Formula; Space group; Functional; Result; lab value
Ag2Sr4C6Se5; P321; r²SCAN; cell volume per atom 21.1 Å³ per atom; -
FePS; P21/c; HSE; computed minimum direct band gap 1.59 eV; -
wurtzite MgSe; P63mc; G0W0 with the Wannier-Mott model (from r²SCAN); G0W0-BSE energy of the first direct exciton 4.51 eV; -
CaNbO3 (calcium niobium oxide); P-1; r²SCAN; cell volume per atom 13.0 Å³ per atom; -
Co4AlSi3; R3; GGA-PBE; "largest atom-resolved magnetic moment 0.26 Bohr magnetons; magnetization 0.13 T; modulus of the electron spin polarization P(E_F) 73 %; energy advantage of parallel spin alignment over the best alternative arrangement 6 meV per magnetic atom"; -
TaRhPt intermetallic; Pnma; r²SCAN; "shear modulus 103 GPa; elastic modulus 275 GPa"; -
PbMnF6 (lead manganese fluoride); Fm-3m; r²SCAN; ΔH_f -2.65 eV atom⁻¹; -
hexagonal GaNaCs2F6; -; r²SCAN; ΔH_f -3.07 eV atom⁻¹; -
Ag3Sb (silver antimonide); P4/nmm; r²SCAN; ΔH_f 0.05 eV atom⁻¹; Ag3Sb (phase not stated): formation enthalpy -0.0596 eV/atom (298 K)
MnRhP (manganese rhodium phosphide); Pnma; r²SCAN; "largest atom-resolved magnetic moment 3.56 Bohr magnetons; magnetization 0.97 T; modulus of the electron spin polarization P(E_F) 20 %; energy advantage of parallel spin alignment over the best alternative arrangement 42 meV per magnetic atom"; MnRhP (Fe2P type, P-62m): saturation moment per atom 1 μB
ScMn2 intermetallic; Ama2; r²SCAN; "largest atom-resolved magnetic moment 3.47 Bohr magnetons; magnetization 0.00 T; modulus of the electron spin polarization P(E_F) 3 %; energy advantage of parallel spin alignment over the best alternative arrangement -228 meV per magnetic atom"; -
NaGdTe2 (sodium gadolinium telluride); R-3m; r²SCAN; cell volume per atom 32.3 Å³ per atom; -